First-principles data

compound  space group  system  method  remark  result  observed
Li3Cu4Al2  P-3m1  -  r²SCAN  -  theoretical band gap 0.00 eV  -
PbBi4Te7  P-3m1  -  optB86b-vdW  -  density 7.74 g/cm^3; decomposition energy (negative if stable) 1 meV per atom  density = 7.91 g/cm³ (trigonal, X-ray density)
PbGa2S4  P4/nbm  temperature: 300  Boltzmann equation in PET-MAD, on a structure that the potential relaxed and DFT didn't  -  mode-averaged relative phonon linewidth ⟨Γ/ω⟩ (MLFF + BTE, 300 K) 8.63 %  -
BiCuO2  P21/m  -  HSE06+D3  -  net spin moment 0.00 μB per atom  -
Mn3Ga2O8  C2/m  start: r²SCAN  spin-polarised G0W0 from r2SCAN (with PBEsol+U's spin-orbit coupling added)  -  Eg (r²SCAN+G₀W₀+SOC) 2.67 eV; CBM spin splitting (G0W0+SOC, r²SCAN starting point) 0.00 eV; position of the lowest empty d state relative to the CBM from r²SCAN-based G₀W₀ with spin-orbit coupling 0.00 eV  -
(40-1)-oriented Zr2ON2 surface  C2/m  -  r2SCAN+rVV10  -  E_surf 1.63 J m⁻²  -
LiRhBi2  P-3m1  -  the bands' velocities (r2SCAN, with PBEsol's spin-orbit correction)  -  ħω_p (r²SCAN) 4.89 eV  -
Y3CuSnSe7  P63  -  r2SCAN+rVV10  -  density 5.77 g/cm^3; decomposition energy (negative if stable) 12 meV per atom; atomisation energy per atom 4.80 eV/atom  density = 5.8564 g/cm³ (hexagonal, calculated from X-ray cell)
cubic BAs  -  gap: HSE06, wavelength: 365, pitch: 164, height: 292  an index that was given by hand  with an index that was given by hand  efficiency of one zone of a flat lens at a wavelength of 365 nm 75 %; optical constant n of the film at a wavelength of 365 nm 3.60; film extinction coefficient at 365 nm 0.00  -
wurtzite AlN  P63mc  -  an optimally tuned hybrid  -  theoretical band gap 6.51 eV  band gap = 6.2 eV (wurtzite, 298 K)
Mg4ZnIn3  P4/mmm  -  r2SCAN+rVV10, from the Fermi surface  -  mean free-carrier plasma frequency ωpl 8.80 eV  -
PtSnSe  P213  carriers: holes  HSE06  -  smallest principal hole effective mass (HSE06) 0.30 m_0; mh* in the heaviest direction (HSE06) 0.30 m_0; assured HSE06 hole DOS effective mass 1.10 m_0; hole Fermi surface complexity factor (HSE06) 7.0; assured hole Fermi surface complexity factor (HSE06) 7.0; min[E_VB1(k) − E_VB2(k)] for the top two valence bands near the VBM (HSE06) 0.37 eV  -
Hf2AlC MAX phase  P63/mmc  -  r2SCAN, from the optical spectrum  -  conduction-electron plasma energy 4.31 eV  -
Ca2IrO4  P-62m  -  r²SCAN  -  density 6.65 g/cm^3; decomposition energy (negative if stable) 44 meV per atom; atomisation energy per atom 5.48 eV/atom; DOS at the Fermi level 0.18 per eV per atom  -
TiFeAs  Pnma  -  r²SCAN  -  bulk modulus K 147 GPa  -
MgGaAlS4  I-4  -  r²SCAN  -  enthalpy of formation -1.23 eV/atom  -
Sr3CoIrO6  R-3c  -  r²SCAN  -  enthalpy of formation -2.19 eV/atom  -
LiNbO3-type FeScO3  R3c  -  r2SCAN+U, with HSE06's ε∞  -  static εr 20.3  -
Nd2Pt2O7  Fd-3m  -  Boltzmann equation in r2SCAN  -  proportion of κL due to wave-like phonon tunnelling at 300 K (Boltzmann equation, r2SCAN) 3.00 %; max-to-min anisotropy ratio of the phonon thermal conductivity at 300 K from r²SCAN BTE calculations 1.00; r2SCAN phonon thermal conductivity κph in the direction of poorest heat conduction at 300 K 14.77 W/m-K; average relative linewidth ⟨Γ/ω⟩ at 300 K from the r2SCAN phonon Boltzmann equation 1.40 %; Tr(κL)/3 at 300 K from DFT (r2SCAN) and the Boltzmann transport equation 14.77 W/m-K  -
Ni20Zn3B6  Fm-3m  -  r²SCAN  -  shear modulus 91 GPa; Young's modulus (Y) 241 GPa  -
TiNb5  C2/m  -  r²SCAN  -  average volume per atom 17.9 Å3/atom  -
CoCrO4  Cmcm  -  r²SCAN  -  largest atom-resolved magnetic moment 2.48 μ_B; Js 0.00 T; FM stabilisation energy against the most favourable competing order -51 meV per magnetic atom  -
(111)-oriented BaSrSmSbO6 surface  F-43m  -  r²SCAN  perhaps lowered by a distortion  E_surf 1.49 J m⁻²  -
Sc4MgZn5  P4/mmm  -  r²SCAN  -  bulk modulus K 76 GPa  -